First-principles data

With RPBE on rescaled r2SCAN geometries, we obtain for C trapped at a vacancy of Al in CuAl2 (I4/mcm) (C next to 4 Al) (remark: not checked against measurements) a vacancy trapping energy of interstitial carbon neglecting zero-point energy (positive when trapping is favorable) of 0.26 eV and a vacancy trap binding energy for the carbon interstitial (attraction positive, r2SCAN ZPVE included) of 0.26 eV.
Calculations on carbon trapped by the nickel vacancy in Ni$_{3}$Al (Pm$\bar{3}$m) (carbon with 5 Ni in its first coordination shell) with PBEsol on rescaled r2SCAN geometries (remark: not checked against measurements; run without spin, though r2SCAN would give the crystal moments) yield a vacancy trapping energy of interstitial carbon neglecting zero-point energy (positive when trapping is favorable) of 0.10 eV and a vacancy trap binding energy for the carbon interstitial (attraction positive, r2SCAN ZPVE included) of 0.12 eV.
Calculations on C trapped at a vacancy of Pt in PtAl2 (Fm-3m) (C next to 8 Al) with PBEsol on rescaled r2SCAN geometries (remark: not checked against measurements; a lower, broken-up form of the interstitial isn't counted) yield a vacancy trapping energy of interstitial carbon neglecting zero-point energy (positive when trapping is favorable) of 2.70 eV and a vacancy trap binding energy for the carbon interstitial (attraction positive, r2SCAN ZPVE included) of 2.77 eV.
Calculations on carbon trapped by the aluminum vacancy in TiAl$_{3}$ (I4/mmm) (most stable Al vacancy site, C with 2 Ti and 3 Al neighbors) with RPBE on rescaled r2SCAN geometries (remark: not checked against measurements) yield a vacancy trapping energy of interstitial carbon neglecting zero-point energy (positive when trapping is favorable) of 0.49 eV and a vacancy trap binding energy for the carbon interstitial (attraction positive, r2SCAN ZPVE included) of 0.49 eV.
With RPBE on rescaled r2SCAN geometries, we obtain for carbon trapped by the nitrogen vacancy in Ti$_{2}$N (P4$_{2}$/mnm) (carbon with 6 Ti in its first coordination shell) (remark: not checked against measurements; the lowest interstitial has a host atom off its site, which may take a high barrier to reach; in the undisturbed crystal it would dissolve less, bind to vacancies much more strongly and perhaps move faster) a vacancy trapping energy of interstitial carbon neglecting zero-point energy (positive when trapping is favorable) of 1.96 eV and a vacancy trap binding energy for the carbon interstitial (attraction positive, r2SCAN ZPVE included) of 1.96 eV.
With r2SCAN+rVV10 on rescaled r2SCAN geometries, we obtain for carbon trapped by the scandium vacancy in Al$_{3}$Sc (Pm$\bar{3}$m) (C adjacent to 4 Al and 1 Sc) (remark: not checked against measurements; a site further from the vacancy may bind it more) a vacancy trapping energy of interstitial carbon neglecting zero-point energy (positive when trapping is favorable) of -0.14 eV and a vacancy trap binding energy for the carbon interstitial (attraction positive, r2SCAN ZPVE included) of -0.14 eV.
With r2SCAN+rVV10 on rescaled r2SCAN geometries, we obtain for carbon trapped by the silicon vacancy in TiSi (Pnma) (C adjacent to 7 Ti and 2 Si) (remark: not checked against measurements) a vacancy trapping energy of interstitial carbon neglecting zero-point energy (positive when trapping is favorable) of 2.55 eV and a vacancy trap binding energy for the carbon interstitial (attraction positive, r2SCAN ZPVE included) of 2.61 eV.
Calculations on the bound vacancy–carbon pair in Nb (Im$\bar{3}$m) (carbon with 6 Nb in its first coordination shell) with r2SCAN+rVV10 on rescaled r2SCAN geometries (remark: not checked against measurements) yield a vacancy trapping energy of interstitial carbon neglecting zero-point energy (positive when trapping is favorable) of 0.42 eV and a vacancy trap binding energy for the carbon interstitial (attraction positive, r2SCAN ZPVE included) of 0.42 eV.
With PBEsol on rescaled r2SCAN geometries, we obtain for carbon trapped by the ruthenium vacancy in RuSi (Pm$\bar{3}$m) (C adjacent to 2 Si and 3 Ru) (remark: not checked against measurements) a vacancy trapping energy of interstitial carbon neglecting zero-point energy (positive when trapping is favorable) of 0.90 eV and a vacancy trap binding energy for the carbon interstitial (attraction positive, r2SCAN ZPVE included) of 0.90 eV.
With PBEsol on rescaled r2SCAN geometries, we obtain for the bound vacancy–carbon pair in Pt (Fm$\bar{3}$m) (carbon with 5 Pt in its first coordination shell) (remark: not checked against measurements; run without spin, though r2SCAN would give the crystal moments) a vacancy trapping energy of interstitial carbon neglecting zero-point energy (positive when trapping is favorable) of 0.40 eV and a vacancy trap binding energy for the carbon interstitial (attraction positive, r2SCAN ZPVE included) of 0.42 eV.
With PBEsol on rescaled r2SCAN geometries, we obtain for C trapped at a vacancy of Ti in TiAl (P4/mmm) (C next to 2 Al and 3 Ti) (remark: not checked against measurements; run without spin, though r2SCAN would give the crystal moments; a site further from the vacancy may bind it more) a vacancy trapping energy of interstitial carbon neglecting zero-point energy (positive when trapping is favorable) of -0.48 eV and a vacancy trap binding energy for the carbon interstitial (attraction positive, r2SCAN ZPVE included) of -0.47 eV.
With RPBE on rescaled r2SCAN geometries, we obtain for the bound vacancy–carbon pair in Ta (Im$\bar{3}$m) (carbon with 6 Ta in its first coordination shell) (remark: not checked against measurements) a vacancy trapping energy of interstitial carbon neglecting zero-point energy (positive when trapping is favorable) of 0.41 eV and a vacancy trap binding energy for the carbon interstitial (attraction positive, r2SCAN ZPVE included) of 0.41 eV.
With r2SCAN+rVV10 on rescaled r2SCAN geometries, we obtain for C trapped at a vacancy in Pd (Fm-3m) (C next to 5 Pd) (remark: not checked against measurements; run without spin, though r2SCAN would give the crystal moments; a site further from the vacancy may bind it more) a vacancy trapping energy of interstitial carbon neglecting zero-point energy (positive when trapping is favorable) of 0.05 eV and a vacancy trap binding energy for the carbon interstitial (attraction positive, r2SCAN ZPVE included) of 0.04 eV.
With RPBE on rescaled r2SCAN geometries, we obtain for carbon trapped by the aluminum vacancy in CoAl (Pm$\bar{3}$m) (C adjacent to 4 Co and 1 Al) (remark: not checked against measurements; run without spin, though r2SCAN would give the crystal moments) a vacancy trapping energy of interstitial carbon neglecting zero-point energy (positive when trapping is favorable) of 2.08 eV and a vacancy trap binding energy for the carbon interstitial (attraction positive, r2SCAN ZPVE included) of 2.11 eV.
Calculations on the bound vacancy–carbon pair in Ir (Fm$\bar{3}$m) (carbon with 5 Ir in its first coordination shell) with r2SCAN (remark: not checked against measurements) yield a vacancy trapping energy of interstitial carbon neglecting zero-point energy (positive when trapping is favorable) of 1.13 eV and a vacancy trapping energy of interstitial carbon with zero-point correction (positive when trapping is favorable) of 1.13 eV.